Crystal  Case  Method  Quadrupole coupling eQVzz/h of ²⁷Al [MHz]  Net spin on the atom (in its Voronoi cell) [electrons]
2H-aluminum nitride  point defect Cd(Al), charge 0, spin 1/2, about C3v symmetry, nucleus: Al with 4 N at 1.87 to 1.90 Å, 1.9 Å from the atom with the most spin, mean of 3 alike  PBEsol on HSE06 geometries  4.35  0.000